Simulation summary

Q: What does r2SCAN meta-GGA give for SrHOI (P6$_{3}$mc, hexagonal)?
A: The static dielectric constant is 6.8.

Task: estimate the HSE06 hybrid DFT result for K2LaYO4 (P2/m) (+2.25% shear strain between [010] and [001]).
Answer: computed smallest direct gap 5.079 eV

Q: What does PET-OMAD-S (machine-learned potential) give for ordered Cs$_{1.5}$Na$_{0.5}$Mo$_{0.5}$W$_{0.5}$O$_{4}$ (P3m1, trigonal)?
A: The bulk modulus is 25 GPa.

Task: estimate the HSE06 hybrid DFT result for CdGaSbSe (R3m) (-3% biaxial strain in the (0001) plane, other dimensions held).
Answer: computed band gap 1.00 eV

Task: estimate the PET-OMat-S (machine-learned potential) result for Al$_{3}$BAs$_{2}$P$_{2}$ (Fmm2, orthorhombic).
Answer: shear modulus (Hill average) 55.02 GPa, Young's modulus (Hill average) 136.4 GPa, highest zone-centre vibration of the computed cell 600.9 cm⁻¹, energy of mixing from B2AsP and Al2AsP in the P-4m2 structure 95.27 meV/atom, Poisson's ratio (Hill average) 0.240 and Vickers hardness (empirical estimate) 8.308 GPa

Q: What does r2SCAN meta-GGA give for SrNiAgZn (R3m, rhombohedral) (remark: without LO-TO splitting)?
A: The highest zone-center phonon frequency is 207 cm-1.

Task: estimate the DFT (PBEsol) result for Mg$_{2}$Pd$_{3}$Sb (P$\bar{3}$m1, trigonal).
Answer: formation energy -0.65 eV/atom

Task: estimate the MACE-MPA-0 (machine-learned potential) result for ordered NbAs$_{0.125}$P$_{0.875}$ (Cmm2, orthorhombic) (remark: without LO-TO splitting).
Answer: highest zone-center phonon frequency 289 cm-1

Q: What does r2SCAN+SOC give for ZnSnBi2 (I-42d) (-1.5% uniaxial strain along [001])?
A: The volume is 34.9 Å³/atom.

Q: What does PET-OMAD-S+D3(BJ) (machine-learned potential) give for ordered Hg$_{0.5}$Cd$_{0.5}$Se$_{0.75}$Te$_{0.25}$ (Pm, monoclinic) (-1.5% equibiaxial strain in (100))?
A: The energy relative to the unstrained cell is 3.239 meV/atom and the mean in-plane stress, positive in tension is -1.215 GPa.

Task: estimate the r2SCAN meta-GGA result for B$_{2}$PAs (P$\bar{4}$m2, tetragonal) (-1.2% strain applied along the [100] axis).
Answer: lattice constant c 4.674 Å, density 4.230 g/cm³, mean distance to the nearest neighbour 1.991 Å, shortest distance from B to its first shell of neighbours 1.970 Å, longest distance from B to its first shell of neighbours 2.051 Å and mean transverse strain 0.138 %

Task: estimate the HSE06 hybrid DFT result for Ti$_{4}$N$_{2}$AsSb (P$\bar{6}$m2, hexagonal).
Answer: volume 13.4 Å³/atom

Q: What does DFT (PBEsol) give for YCuS$_{2}$ (P3m1, trigonal) (remark: without LO-TO splitting)?
A: The highest zone-center phonon frequency is 345 cm-1.

Q: What does r2SCAN meta-GGA give for ordered Mg$_{0.25}$Cd$_{0.5}$Zn$_{0.25}$Se (P3m1, trigonal)?
A: The mean electron effective mass is 0.13 m_e.

Task: estimate the PET-OMAD-S (machine-learned potential) result for NaZnSeH (R-3m).
Answer: lowest optical phonon at the zone centre (negative if imaginary) 45.69 cm⁻¹

In experiments on unstrained MgSe (cubic), the density is 4.2 g/cm³.
Task: estimate the r2SCAN meta-GGA result for zinc-blende MgSe (F$\bar{4}$3m, cubic) (-0.8% equibiaxial strain in (001)).
Answer: density 3.293 g/cm³, mean distance to the nearest neighbour 2.567 Å, shortest distance from Se to its first shell of neighbours 2.567 Å, longest distance from Se to its first shell of neighbours 2.567 Å and strain normal to the (001) plane 1.074 %

Task: estimate the DFT (PBEsol) result for In2AlAsSb2 (I-4m2) (+4.5% biaxial strain in the (001) plane).
Answer: energy relative to the unstrained cell 24.04 meV/atom and mean in-plane stress, positive in tension 2.682 GPa

Task: estimate the DFT-LDA result for CdAlSbSe (R3m, rhombohedral) ((0001) biaxial strain, ε$_{∥}$ = -3.6%, ε$_{⊥}$ = 0).
Answer: energy relative to the unstrained cell 32.27 meV/atom and mean in-plane stress, positive in tension -5.604 GPa

Q: What does N12 give for ordered CdSe$_{0.6}$Te$_{0.4}$ (R3m, rhombohedral) (+0.75% strain applied along the [0001] axis)?
A: The energy relative to the unstrained cell is 0.222 meV/atom and the uniaxial stress, positive in tension is 0.430 GPa.

Q: What does r2SCAN meta-GGA give for RbLaSeTe (R3m, rhombohedral) (remark: without LO-TO splitting)?
A: The highest zone-center phonon frequency is 154 cm-1.

Task: estimate the DFT (PBEsol) result for ScAgCuGa (F$\bar{4}$3m, cubic) (remark: without LO-TO splitting).
Answer: highest zone-center phonon frequency 237 cm-1

Task: estimate the DD-r2SCANH result for ordered CsCd$_{0.5}$Mg$_{0.5}$IBr$_{2}$ (I4/mmm, tetragonal).
Answer: computed smallest direct gap 3.436 eV

Q: What does DFT (PBEsol) give for CsSbCl$_{6}$ (R$\bar{3}$, rhombohedral) (+2.4% equibiaxial strain in (0001))?
A: The energy relative to the unstrained cell is 1.252 meV/atom and the mean in-plane stress, positive in tension is 0.254 GPa.

Task: estimate the DFT (PBEsol) result for ordered Sn$_{0.75}$Si$_{0.25}$O$_{2}$ (R$\bar{3}$, rhombohedral) (remark: without LO-TO splitting).
Answer: highest zone-center phonon frequency 707 cm-1

Experiment gives SbInSe3 (α, orthorhombic) a band gap of 1.1 eV.
Task: estimate the HSE12s result for SbInSe$_{3}$ (R3c, rhombohedral).
Answer: computed band gap 1.47 eV

Task: estimate the SG4 result for Ti2PtRhCu2Al2 (P-4m2) (remark: doubtful: the average over energy may be far from the value at the Fermi level itself, and can even change the other way).
Answer: density of states within about 0.2 eV of the Fermi level 0.653 states/eV per atom

Task: estimate the PET-OMat-S (machine-learned potential) result for Y$_{2}$NS (R3m, rhombohedral).
Answer: bulk modulus 108 GPa

Q: What does DFT (PBEsol) give for HfTaV$_{2}$C$_{4}$ (Cmmm, orthorhombic)?
A: The formation energy is -0.58 eV/atom.

Task: estimate the DFT (PBEsol) result for CsRbGeBr$_{3}$Cl (I4mm, tetragonal).
Answer: formation energy -1.45 eV/atom

Task: estimate the r2SCAN+D3(BJ) result for W$_{2}$VS$_{5}$Te (Cm, monoclinic).
Answer: volume 19.3 Å³/atom

Task: estimate the HSE03+SOC result for ZnPtAs (F$\bar{4}$3m, cubic).
Answer: bulk modulus 130 GPa

Q: What does PET-OMat-S (machine-learned potential) give for wurtzite BAs (P6$_{3}$mc, hexagonal) (+0.5% equibiaxial strain in (10$\bar{1}$0))?
A: The energy relative to the unstrained cell is 0.690 meV/atom and the mean in-plane stress, positive in tension is 1.596 GPa.